First-principles data

## Ga2BaB2Se7 (space group R32, no. 155)
SCAN results
theoretical smallest direct gap: 1.474 eV

## In2CaTe4 (space group I422, no. 97), (001) in-plane biaxial strain of -4.5%
GGA-PBEsol results
theoretical smallest direct gap: 0.662 eV